{"compound": "potassium barium oxide KBa4O5", "space_group": "Immm", "method": "r2SCAN+rVV10", "D_calc [g/cc]": 5.40, "energy relative to competing phases [meV/atom]": 58, "cohesive energy [eV/atom]": 4.86, "DOS(EF) [per eV per atom]": 0.52}